monoclinic WSrBa₂O₆ (C2/m, monoclinic), La_{Sr} defect by r²SCAN with HSE06 band edges (remark: further charges may be stable) => emission width at 300 K (hole capture at charge 0) 0.64 eV
Ga3AlN4 (P-43m), N on Al's site by r²SCAN with HSE06 band edges => emission width at 300 K (hole capture at charge 0) 0.66 eV
monoclinic NbLi₃O₄ (P2/c, monoclinic), Cl_{O} defect, 4g (0.26, 0.14, 0.02) by r²SCAN with HSE06 band edges (remark: further charges may be stable) => emission width at 300 K (hole capture at charge 0) 0.72 eV
cubic ErNaCs₂Cl₆ (Fm3̄m, cubic), Clᵢ defect by r²SCAN+rVV10 with HSE06 band edges => emission width at 300 K (electron capture at charge 0) 0.59 eV
cubic Zn₄P₆ON₁₂ (I4̄3m, cubic), F_{O} defect by r²SCAN with HSE06 band edges (remark: further charges may be stable) => emission width at 300 K (hole capture at charge -1) 0.65 eV
AgMg2GaTe4 (I-42m), Te vacancy by r²SCAN+rVV10 with HSE06 band edges => emission width at 300 K (hole capture at charge +1) 0.43 eV
monoclinic Bi₂Se₃O₉ (P2₁/c, monoclinic), S_{O} defect, Wyckoff 4e, x = 0.06, y = 0.05, z = 0.43 by r²SCAN with HSE06 band edges (remark: further charges may be stable) => emission width at 300 K (electron capture at charge +4) 0.65 eV
monoclinic Al₃GaN₄ (Pm, monoclinic), Mg_{Al} defect, position 1a, x/a = 0.5, y/b = 0, z/c = 0.33 by r²SCAN with HSE06 band edges (remark: further charges may be stable) => emission width at 300 K (electron capture at charge 0) 0.53 eV